First-principles data

Sc2MgGa2 [P4/mbm], (201) surface by PBE => WF 3.97 eV
NiAs-type scandium monotelluride (10-10) surface by r2SCAN+rVV10 => WF 3.77 eV
TiGeSb [P4/nmm], (001) surface by r²SCAN => WF 4.72 eV
Ba7Bi3O2 (barium bismuth oxide) [I4/mmm], (110) surface plane by PBE => WF 2.07 eV
AcPd2In [Pnma], (101) surface by r²SCAN => WF 2.83 eV
Ir2BeB2 [I4/mmm], (103) surface by PBE => WF 4.52 eV
Th2Ru2Al [Immm], (011) surface by r²SCAN => WF 2.98 eV
LuPt intermetallic [Pm-3m], (211) surface plane by PBE => WF 3.35 eV